Computed values

MACE-MPA-0 (machine-learned potential) run on Ti2AlN in P63/mmc, +2% uniaxial strain along [1-100] finished: minimum optical phonon frequency ω_min at the Γ point (imaginary modes negative) = 100.1 cm-1
r2SCAN run on tetragonal LiSrP in P4/nmm, no. 129 finished: unit cell dimension a = 4.372 Å, c-axis lattice parameter = 6.822 Å, crystallographic density Dx = 3.198 g/cm^3, avg. NN distance rNN = 2.790 Å
PET-OMat-S (machine-learned potential) run on trigonal Pd3AgCu2 in P-3m1, no. 164 finished: G_VRH = 50.89 GPa, VRH Young's modulus = 136.1 GPa, C11 = 220.2 GPa, C12 = 100.8 GPa, C13 = 93.44 GPa, C33 = 238.4 GPa
r2SCAN run on MnFe2Pt3 in P4/mmm (remark: not the ground state) finished: volume = 14.5 Å³/atom